DFT results

Crystal & Symmetry & Case & Functional & Result \\
\hline
HfSiC2 & P63mc & - & PBE & density 7.224 g/cc; mean nearest-neighbour distance 1.976 Å; cell length a 3.308 Å; average Hf-site bond length (4 nearest neighbors) 2.137 Å \\
RuNiCuAl3 & P4mm & - & PBEsol & density 6.649 g/cc; mean nearest-neighbour distance 2.524 Å; cell length a 2.967 Å; c-axis length 8.633 Å; average Ru-site bond length (14 nearest neighbors) 2.711 Å \\
PdCoB & Ima2 & - & PBEsol & density 9.725 g/cc; mean nearest-neighbour distance 2.105 Å; cell length a 4.448 Å; lattice constant b 5.253 Å; c-axis length 5.149 Å; average Pd-site bond length (15 nearest neighbors) 2.592 Å \\
Sn5Ge3 & Cm & Cm order with 62% unlike pairs & r2SCAN & density 5.544 g/cc; mean nearest-neighbour distance 2.618 Å; cell length a 16.38 Å; lattice constant b 4.396 Å; c-axis length 7.621 Å; ∠(a, c) of the conventional cell 117.6 deg \\